* amorphous In-Ga oxide (In:Ga = 1:1), O atom (bonded to 1 In and 3 Ga; 2.93 Å from the defect) at an O vacancy holding one H (charge -1; as H on metal; the missing O was bonded to 1 In and 2 Ga; nearest metals In at 1.5 Å, Ga at 1.7 Å, Ga at 2.7 Å, Ga at 3.5 Å and In at 3.7 Å): r2SCAN (remark: not checked against measurements; a learned potential made the glass; metals trap two of the electrons, and in HSE06 such forms are almost never as stable as charge +1; without the cell's charged background, about 0.2 eV higher per unit of positive charge; with the core hole its sign may differ) initial-state O 1s binding energy relative to the average for oxygen in the defect-free film 0.12 eV, initial-state oxygen 1s core-electron binding energy minus that of the same atom without the defect 0.15 eV
* gas-phase dissociation BMe(OiPr) → BMe + OiPr: CCSD(T)//ωB97X-D3(BJ) (remark: not checked against measurements) 0 K bond dissociation energy 4.69 eV